| crystal | space group | functional | remark | ΔE_f [eV/atom] |
|---|---|---|---|---|
| Ti₃Fe₂Ag | P4/mmm | DFT-PBEsol | - | -0.30 |
| CrMo2O8 | P-3m1 | DFT (LDA) | doubtful: it includes the strain energy of another functional's geometry | -2.11 |
| In₃Al₂N₃Sb₂ | Imm2 | WC | doubtful: it includes the strain energy of another functional's geometry | -0.12 |
| BaNbP2 | R-3m | rev-vdW-DF2 | doubtful: it includes the strain energy of another functional's geometry | -0.84 |
| La2Nb2SiO9 | C2/m | DFT-r2SCAN | - | -3.31 |
| FePt6Au | I4/mmm | MACE-MPA-0 (machine-learned potential) | - | -0.05 |
| WNb2Mo4 | R3m | DFT-PBEsol | - | 0.33 |
| V₂FeCu₅ | P4̄m2 | DFT (LDA) | doubtful: it includes the strain energy of another functional's geometry | 0.14 |
| AuSi₂ | I4/mmm | TM | doubtful: it includes the strain energy of another functional's geometry | 0.41 |
| Sr₂CdO₃ | I4/mmm | vdW-DF-C09 | - | -2.61 |
| CaTiIrAl | P4̄2m | r2SCAN+rVV10 | doubtful: it includes the strain energy of another functional's geometry | -0.41 |
| Ru₃PtAl₄ | R3̄m | SCAN | doubtful: it includes the strain energy of another functional's geometry | -1.08 |